Calculated properties

GGA-PBEsol predicts that Y3Sc4InN8 in Pmmm has a ΔHf of -1.62 eV atom⁻¹.
PW91 gives D022 TaAl3 a ΔHf of -0.32 eV atom⁻¹. Measurements on TaAl3 (I4/mmm) find a formation enthalpy of -95.3 kJ/mol (298 K, Knudsen effusion mass spectrometry).
GGA-PBEsol gives Sc2O3 in Pna2_1 a ΔHf of -3.55 eV atom⁻¹. Experiment gives Sc2O3 (C-type (bcc), Ia-3) a formation enthalpy of -1909 kJ/mol, or -3.957 eV/atom (298.15 K).
GGA-PBE predicts that MnCoF4 in Cmm2 has a ΔHf of -2.05 eV atom⁻¹.